First-principles data

At the r2SCAN on HSE06 geometries level, a complex of fluorine replacing oxygen and titanium replacing hafnium in HfO2 (Pca21, orthorhombic) (q = 0, S = 1/2, 3-fold coordinated O site with a mean Hf–O distance of 2.10 Å, approximate C1 symmetry) (remark: the electron may be partly the host's own) shows a net spin on all the F atoms of 0.02 electrons, a net spin on all the Hf atoms of 0.02 electrons, a net spin on all the O atoms of 0.06 electrons and a net spin on all the Ti atoms of 0.90 electrons.
At the r2SCAN on HSE06 geometries level, a complex of fluorine replacing oxygen and zinc replacing gallium in beta-Ga2O3 (+1 charge state, total spin 1/2, 4-coordinate Ga site (average Ga–O distance 1.84 Å) and 3-coordinate O site (average O–Ga distance 1.91 Å), approximate point group C1) shows a net spin on all the F atoms of 0.00 electrons, a net spin on all the Ga atoms of -0.02 electrons, a net spin on all the O atoms of 1.02 electrons and a net spin on all the Zn atoms of 0.01 electrons.